[SevenNet-0 (machine-learned potential)] NbSiC2 (P6_3mc) (remark: doubtful: it relaxed to a cell whose proportions differ from the given one's by over 8%): bulk modulus K = 186 GPa
[SevenNet-l3i5 (machine-learned potential)] MoNi (P4/mmm): bulk modulus K = 281 GPa
[r2SCAN] PdPtCu6 (Fm-3m): bulk modulus K = 180 GPa
[PET-MAD-S 1.6 (machine-learned potential)] Mg2GeSiN4 (Pc): bulk modulus K = 165 GPa